{"formula": "Ta substituting for W at the (114)[1-10] symmetric tilt grain boundary in C11b WSi2", "case": "substituting on the most compressed W site, one solute atom per 0.82 nm²", "xc": "DFT-r2SCAN", "remark": "not checked against measurements", "solute segregation energy, referenced to a substitutional site in bulk WSi2 (negative values favour segregation) [eV]": -0.01}